Within transition-state theory on rev-vdW-DF2//r2SCAN+rVV10, HfCl4 adsorbed on a full inhibitor layer of butylphosphonic acid (bound by BuPO3H2 + OH* → PC4H10O3* + H2O; 3.4 per nm²), less one molecule per cell, on a-SiO2 with an OH site density of 4.1 sites/nm² (1.45 nm² cell, gas at 10 Pa) (remark: not checked against measurements; one patch of a glass that a learned potential made; the slab has a lower form; with estimated vibrations) is found to have a log10 of the equilibrium fractional coverage by the intact molecule, ignoring reactions (250 °C) of 0.0.
Within transition-state theory on r2SCAN+rVV10, MoO2Cl2 adsorbed on a full inhibitor layer of hexafluoroacetylacetone (enol) (bound by Hhfac + OH* → C5HO2F6* + H2O; 2.7 per nm²), less one molecule per cell, on a-Al2O3 with an OH site density of 7.2 sites/nm² (1.11 nm² cell, gas at 10 Pa) (remark: not checked against measurements; one patch of a glass that a learned potential made; the slab has a lower form; with estimated vibrations) is found to have a log10 of the equilibrium fractional coverage by the intact molecule, ignoring reactions (400 °C) of -9.5.
Within transition-state theory on r2SCAN+rVV10, RuO4 adsorbed on a full inhibitor layer of benzotriazole (bound by benzotriazole → C6H4N3* + ½ H2; 4.7 per nm²) on clean (111) surface of copper (1.48 nm² cell, gas at 10 Pa) (remark: not checked against measurements; it binds more strongly between the inhibitors; the adsorbed precursor is ionized, so this holds only at about one per cell; with estimated vibrations) is found to have a log10 of the equilibrium fractional coverage by the intact molecule, ignoring reactions (250 °C) of -5.0.
MoCl5 adsorbed on a full inhibitor layer of butanethiol (bound by BuSH + OH* → C4H9S* + H2O; 5.7 per nm²), less one molecule per cell, on (0001) surface of wurtzite CoO bearing 5.7 bridging OH groups per square nanometre, representing cobalt native oxide (1.40 nm² cell, gas at 10 Pa) was studied in transition-state theory on optB88-vdW//r2SCAN+rVV10 (remark: not checked against measurements; it binds more strongly between the inhibitors; its electronic state is in doubt; rates may be too high at low temperature; the adsorbed precursor has a lower state, perhaps behind a barrier; the adsorbed precursor is ionized, so this holds only at about one per cell; this method nearly closes the oxide's gap; with estimated vibrations), where its log10 of the equilibrium fractional coverage by the intact molecule, ignoring reactions (400 °C) equals -4.2.
Within transition-state theory on rev-vdW-DF2//r2SCAN+rVV10, MoOCl4 adsorbed on a full inhibitor layer of butanethiol (bound by BuSH → C4H9S* + ½ H2; 5.6 per nm²), less one molecule per cell, on pristine TiN(100) (1.78 nm² cell, gas at 10 Pa) (remark: not checked against measurements; it binds more strongly between the inhibitors; rates may be too high at low temperature; the adsorbed precursor is ionized, so this holds only at about one per cell; the reference layer relaxed to a lower form; with estimated vibrations) is found to have a log10 of the equilibrium fractional coverage by the intact molecule, ignoring reactions (400 °C) of -5.4.
Within transition-state theory on rev-vdW-DF2//r2SCAN+rVV10, butanethiol adsorbed on bare Ru(10-10) (0.92 nm² cell, gas at 10 Pa) (remark: this method missed its lab check on desorption; its electronic state is in doubt; r2SCAN+rVV10's magnetism here may be an artefact) is found to have a log10 of the equilibrium fractional coverage by the intact molecule, ignoring reactions (250 °C) of 0.0.
H2 adsorbed on Cu2O(100) with 5.6 bridging OH per nm² (a model of copper's native oxide), carrying the product of Mo(CO)6 → Mo(CO)5* + CO (1.43 nm² cell, gas at 10 Pa) was studied in transition-state theory on rev-vdW-DF2//r2SCAN+rVV10 (remark: not checked against measurements), where its log10 of the equilibrium fractional coverage by the intact molecule, ignoring reactions (250 °C) equals -7.0.
Within transition-state theory on rev-vdW-DF2//r2SCAN+rVV10, bis(ethylbenzene)molybdenum adsorbed on a full inhibitor layer of butylphosphonic acid (bound by BuPO3H2 → PC4H10O3* + ½ H2; 5.9 per nm²), less one molecule per cell, on clean (110) surface of molybdenum (1.54 nm² cell, gas at 10 Pa) (remark: not checked against measurements; the reference layer relaxed to a lower form; with estimated vibrations) is found to have a log10 of the equilibrium fractional coverage by the intact molecule, ignoring reactions (250 °C) of -11.0.